Simulation summary

r2SCAN meta-GGA gives an O atom (bonded to 1 In and 2 Ga; 3.39 Å from the defect) at interstitial H (charge -1; as H on metal; nearest metals In at 1.7 Å, Ga at 2.5 Å, Ga at 3.1 Å, Ga at 3.1 Å and In at 3.2 Å) in a-In–Ga–Zn–O with cation ratio In:Ga:Zn = 1:2:1 (remark: not checked against measurements; a learned potential made the glass; usually not the lowest form at this charge; without the cell's charged background, about 0.2 eV higher per unit of positive charge; with the core hole its sign may differ) an initial-state O 1s binding-energy shift (relative to its element's mean in the defect-free film) of 0.54 eV and an initial-state O 1s binding-energy shift (relative to the same atom without the defect) of -0.03 eV.

r2SCAN meta-GGA gives an H atom (neighbours In at 1.95 Å (which has 5 O), In at 2.07 Å (5 O); nearest O at 2.81 and 2.94 Å) at an O vacancy holding one H (charge -1; as H on metal; the missing O was bonded to 3 In; nearest metals In at 2.1 Å, In at 2.2 Å, In at 2.3 Å, Zn at 3.1 Å and Zn at 3.2 Å) in amorphous In-Zn oxide (In:Zn = 1:1) (remark: such values missed their lab check, which had only other elements; a learned potential made the glass; it may ionize in a larger cell; metals trap two of the electrons, and in HSE06 such forms are almost never as stable as charge +1) a quadrupole coupling C_Q of ²H of 0.050 MHz and a field-gradient asymmetry η of 0.07.

r2SCAN+rVV10 predicts that the band of the bend of OH bonded to Si (one mode per cell) at the reacting site before the step Hf-O-H* + GaMe3 → Hf-O-GaMe2* + CH4 (earlier: HfCl4 binds at O-H and loses Cl as HCl, then H2O replaces the grafted group's Cl with OH, releasing HCl (three times)) on (101) surface of α-cristobalite SiO₂ with 4.9 Q³ silanols/nm² (supercell cross-section 1.6 nm²) (remark: not checked against measurements) has an infrared intensity (per cell, field normal to the surface) of 34 km/mol.

HSE06 on r2SCAN+rVV10 geometries gives Mg/Mo-codoped ZrO₂ in the antipolar Pbca phase, 3.12 cation% Mg and 3.12 cation% Mo (σ = 0, single SQS configuration, Zr₃₀MgMoO₆₄) (remark: not checked against measurements) an energy relative to the polar Pca21 phase of -5.2 meV per formula unit.

r2SCAN with semicore states gives a Zn atom (bonded to 5 O at 1.96 to 2.33 Å) in amorphous In-Zn oxide (In:Zn = 2:1) (defect-free, quenched sample 8) (remark: such values missed their lab check; a learned potential made the glass) a quadrupole coupling C_Q of ⁶⁷Zn of -22.3 MHz.

r2SCAN meta-GGA predicts that Hf₀.₅Zr₀.₅O₂:(Al,Mo) in the polar Pca2₁ phase, on 12.5% and 6.25% of cation sites respectively (fully relaxed (zero stress), one Hf₁₃Zr₁₃Al₄Mo₂O₆₄ SQS realization, single ferroelectric domain, Voigt axes 1 ∥ long lattice vector and 3 ∥ P counted from fluorite) (remark: not checked against measurements) has an elastic constant C44 of 64 GPa, an elastic constant C55 of 27 GPa and an elastic constant C66 of 77 GPa.

DD-r2SCAN gives Bi on the Y site in cubic Y₂O₃ (Y site surrounded by 6 O atoms averaging 2.28 Å away, m_tot(q = +2) = 0 μB, m_tot(q = +1) = 1 μB) (remark: one charge is never the lowest (negative U); such barriers missed their lab check, and real ones can be far lower) a Marcus capture barrier (electron capture at charge +2) of 1.25 eV.

r2SCAN+rVV10//rev-vdW-DF2 predicts that the reaction AlH2(N(CH3)2)* → AlH(N(CH3)2)* + H* on Al/Cu-terminated θ-CuAl2(101) (remark: the same calculation in rev-vdW-DF2 missed its lab check) has an activation barrier from the adsorbed reactant of 0.28 eV and an energy of the transition state relative to the gas-phase reactant of -2.10 eV.

DD-RSH-CAM gives interstitial Ru in InAlP2 (space group P-4m2) a distance from the Ru atom to its nearest neighbour, P (charge +2) of 2.54 Å, a distance from the Ru atom to its nearest neighbour, Al (charge +1) of 2.52 Å, a distance from the Ru atom to its nearest neighbour, Al (charge 0) of 2.46 Å and a distance from the Ru atom to its nearest neighbour, P (charge -2) of 2.47 Å.

HSE06 hybrid DFT predicts that Mg on the Hf site adjacent to an O monovacancy in monoclinic HfO₂ (space group P2₁/c, no. 14) (O site surrounded by 3 Hf atoms averaging 2.08 Å away, m_tot(q = +1) = 1 μB, m_tot(q = 0) = 0 μB) (remark: one charge is never the lowest (negative U); from an extrapolated curve; such barriers missed their lab check, and real ones can be far lower) has a Marcus capture barrier (electron capture at charge +1) of 2.44 eV.

DFT (PBEsol) gives the [11̄0]-oriented step edge on the (110) face of MoSi₂ (C11b structure, unreconstructed, one-layer-high step edge) (remark: not checked against measurements; not converged with the slab's thickness or the k-mesh; fitted to a few narrow terraces) a step-step repulsion coefficient A (in an energy per length of A/w² for terraces of width w) of -732 meV Å.

DFT (PBEsol) predicts that the band of the skeletal bend at N bonded to two C and two Ru (mixed with the skeletal bend at Ru bonded to N and 9 Ru; the 3rd highest in wavenumber of 3 such; one mode per cell) at the reacting site before the step NMe2* → MeN=CH2* + H* (earlier: NMe2 is adsorbed alone) on bare Ru(0001) (1.0 nm² cell) (remark: not checked against measurements) has an infrared intensity (per cell, field normal to the surface) of 0.2 km/mol.

r2SCAN meta-GGA predicts that TiSi2 (space group P6222) (C40 structure, in tension along [10-10], other stresses relaxed) has a distance between the Ti-Si neighbours that the load stretches most (at 12.5% tensile strain) of 3.200 Å and a distance between the Ti-Si neighbours that the load stretches most (at 15% tensile strain) of 3.365 Å.

r2SCAN+rVV10 on rev-vdW-DF2 geometries predicts that an ordered monolayer of the phosphonic acid C12H24F3O3P (R-PO(OH)2 → RPO3H* + H*, R = 12,12,12-trifluorododecyl, H* on a surface anion) on bare monoclinic ZrO₂(1̄11) substrate (4.51 molecules/nm², 2 per cell) (remark: not checked against measurements; a proton has passed between the heads, so the equation gives their average form) has a reaction energy per molecule (from the uncoated surface and the gas, negative if favourable) of -3.65 eV.

rev-vdW-DF2//r2SCAN+rVV10 predicts that the removal of one surface atom as RhI3(g) on initially bare Rh(111), after adsorbing 12.1 I per nm² (0.75 nm² cell) (remark: not checked against measurements; a rebuilt layer, which a real surface needn't reach; an upper bound; r2SCAN+rVV10's magnetism here may be an artefact) has a removal energy (at the easiest site found, with any ligands taken from the surface) of 2.70 eV.

LAK with a full core hole on r2SCAN geometries predicts that an O atom (neighbours Ga at 1.94 Å (which has 4 O), Zn at 2.01 Å (4 O), Zn at 2.04 Å (4 O), Ga at 2.14 Å (4 O); 2.61 Å from the defect) at an O vacancy (charge 0; the missing O was bonded to 3 Ga; nearest metals Ga at 1.6 Å, Ga at 1.7 Å, Ga at 2.4 Å, Zn at 3.0 Å and Zn at 3.4 Å) in amorphous oxide of Ga and Zn in the atomic ratio 1:1 (broadening of 1 eV, energy axis shifted so the ZnO peak matches experiment) (remark: such values missed their lab check; a learned potential made the glass) has an onset of the O K-edge absorption (where the cross-section reaches 0.25 Mb) of 532.24 eV, a centroid of the O K-edge absorption (over 528 to 548 eV) of 538.65 eV, a peak energy of the O K-edge absorption (1st of 3 peaks) of 533.8 eV, a peak energy of the O K-edge absorption (2nd of 3 peaks) of 538.3 eV and a peak energy of the O K-edge absorption (3rd of 3 peaks) of 543.2 eV.